DFT results

Q: What does SevenNet-0 (machine-learned potential) give for Sr3Ta2O3S4 (P6_3)?
A: The wavenumber of the lowest-lying optical phonon at the Brillouin zone centre (negative if imaginary) is 51.33 cm^-1.

Task: estimate the DFT (PBEsol) result for GaBi (Pm-3m).
Answer: density of states within about 0.2 eV of the Fermi energy 0.541 states/eV per atom and ⟨vF⟩ 12.21 10⁵ m/s